Simulation summary

formula & system & theory & remark & result \\
\hline
(2×1) Si$_{0.5}$Ge$_{0.5}$(100) with one chlorine atom chemisorbed on each atom of the surface dimers & etch step (*Si)SiCl3 + *Ge-Cl → *Si-*Ge + SiCl4(g), where the two that stay were already bonded before the step (SiCl4 leaving, with a neighbour's Cl; once the site has reacted with 2 HCl), 1.22 nm² cell, at the silicon atom that initially has bonds of 2.04, 2.04 and 2.04 Å to chlorine and 2.38 Å to silicon and loses the 2.38 Å bond & r2SCAN+rVV10 & includes the strain of a crowded layer; may include the relief of strain in an etched pit; one random arrangement of the alloy & change in the cell's outward dipole (after the step, with any gaseous product gone, from the surface before the step) 0.01 e Å \\
α-cristobalite SiO2(101) with 4.9 NH2 per nm² & etch step (*O)SiF3 + HF(g) + H2O(g) → *OH + H2O(g) + SiF4(g) (HF breaking the last Si-O back bond, with H2O as the proton's relay; once the site has reacted with 2 HF), 1.63 nm² cell & r2SCAN+rVV10 & the surface is metastable, as it has a lower form & change in the cell's outward dipole (after the step, with any gaseous product gone, from the surface before the step) 0.13 e Å \\
Ge(100)-(2×1), with one H on each dimer atom & etch step (*Ge)2(*GeH)Ge• + SF4(g) → (*Ge)2(*GeH)GeF + SF3(g) (the dangling bond taking F from SF4), 1.28 nm² cell & r2SCAN+rVV10 & - & change in the cell's outward dipole (at the transition state, from the surface before the step) -0.44 e Å; Hirshfeld charge of the reacting Ge atom (at the transition state) 0.10 e; Hirshfeld charge of the reacting S atom (at the transition state) 0.41 e; Hirshfeld charge of the reacting F atom (at the transition state) -0.19 e \\